gas-phase dissociation TeMe(SiH3)⁺ → Te(SiH3)⁺ + CH3; ωB97M-V//ωB97X-D3(BJ) (remark: not checked against measurements); dissociation energy at 0 K: 2.72 eV
MoBr2⁺ formation via neutral loss of CO from MoBr2(CO)⁺ in the gas phase; ωB97M-V//ωB97X-D3(BJ) (remark: not checked against measurements); dissociation energy at 0 K: 1.45 eV
CrCl2⁻ + O dissociation channel of isolated CrOCl2⁻; ωB97M-V//ωB97X-D3(BJ) (remark: not checked against measurements; unsure, as CCSD(T) disagrees); dissociation energy at 0 K: 4.90 eV
gas-phase dissociation GeMeCl2⁻ → GeCl2⁻ + CH3; ωB97M-V//ωB97X-D3(BJ) (remark: not checked against measurements); dissociation energy at 0 K: 2.71 eV